First-principles data

PBEsol ΔSCF on r2SCAN geometries predicts that Li on Zn's site next to Sn on Ga's site in InGaZnO4 (P2/m) (Ga and Zn ordered in rows, charge 0, atom: O with 1 Ga at 1.89 Å, 1 Zn at 2.01 Å, 1 Li at 2.08 Å and 1 Sn at 2.08 Å, 2.1 Å from the defect) (remark: such values missed their lab check) has an oxygen 1s core-electron binding energy minus its value at the same site in the defect-free lattice of 0.18 eV and a ΔE<sub>B</sub>(O 1s) relative to the perfect-crystal O site average of 0.28 eV.